Formula	Space group	Case	Functional	Remark	Segregation energy (on the site nearest the fault plane, negative if bound) [eV]
Ir	Fm-3m, #225	substitutional Cu on the Ir site at the (111) intrinsic stacking fault	RPBE on r2SCAN geometries	not checked against measurements	-0.260
Nb	Im-3m, #229	gallium on a niobium site at a coherent twin boundary (CTB) on (112), after shear displacement parallel to the boundary plane, starting from the ideal structure	RPBE on r2SCAN geometries	not checked against measurements; the reference site may not be converged	-0.100